## Al1 F4(101) slab [I41/amd]
r2SCAN results
remark: may be polar
surface energy σ: 0.93 J/m^2

## Bi1 Li1 Sr4 Te3(10-15) slab [P-3m1]
r2SCAN+rVV10 results
surface energy σ: 0.51 J/m^2

## Al5 Be1 Li4 Mg4 Na1 Te20 Zn5(100) slab [I-4]
r2SCAN results
surface energy σ: 0.46 J/m^2

## titanium monosilicide(210) slab [Pnma]
r2SCAN results
surface energy σ: 1.87 J/m^2

## ordered Ba0.5Ca0.5Pd2Si2(11-1) slab [C2]
r2SCAN results
surface energy σ: 0.87 J/m^2

## Ba4 O1 Zn1(010) slab [Cmcm]
r2SCAN results
surface energy σ: 0.35 J/m^2

## sinhalite (MgAlBO4), (010) surface plane
r2SCAN results
surface energy σ: 1.50 J/m^2

## Si4 Tc1 V1(10-12) slab [P6422]
r2SCAN results
surface energy σ: 2.11 J/m^2

## Ge6 In14 S28 Te1(001) slab [P-1]
r2SCAN results
surface energy σ: 0.23 J/m^2

## Re3 W1 Zr2(10-11) slab [R-3m]
r2SCAN results
surface energy σ: 2.95 J/m^2

## Mg23 N16 Sn1(1-10) slab [P1]
r2SCAN results
remark: may be polar
surface energy σ: 1.27 J/m^2

## B1 Rh3 Sn2(0001) slab [P6/mmm]
PBEsol results
surface energy σ: 1.37 J/m^2

## Al1 B1 Cu1 N4 P1(103) slab [I-4]
r2SCAN+rVV10 results
surface energy σ: 2.14 J/m^2

## Cd8 Hg3 Mo1 Se4 Te8(10-1) slab [Cm]
r2SCAN+rVV10 results
surface energy σ: 0.34 J/m^2

## ordered K0.5Na2.5As(001) slab [Immm]
r2SCAN+rVV10 results
surface energy σ: 0.35 J/m^2

## Mg8 Rh5(210) slab [Fd-3m]
r2SCAN results
surface energy σ: 1.33 J/m^2

## B2 Mn1 Th1(101) slab [Pnma]
r2SCAN results
surface energy σ: 1.33 J/m^2

## Al2 Na2 Pt1(0001) slab [R-3m]
r2SCAN results
surface energy σ: 0.24 J/m^2

## α-silicon nitride(10-11) slab [P31c]
r2SCAN results
remark: may be polar
surface energy σ: 3.01 J/m^2
measured: Si3N4 (phase not stated): mean surface energy 1.8 J/m² (clean powder surface)

## Ta8Pt2C7 [P-3m1], (0001) surface
PBEsol results
surface energy σ: 1.46 J/m^2

## Ag3 Na1 O12 Ta4(10-14) slab [R3c]
r2SCAN results
surface energy σ: 1.05 J/m^2

## F6 Li1 Ni1(02-21) slab [R-3]
r2SCAN+U+rVV10 results
surface energy σ: 0.38 J/m^2

## Ca1 Ga1 Ge1 O6 Y1(10-2) slab [P21]
r2SCAN+rVV10 results
surface energy σ: 1.84 J/m^2

## HfTiTe [P4/nmm], (001) surface
optB86b-vdW results
surface energy σ: 0.26 J/m^2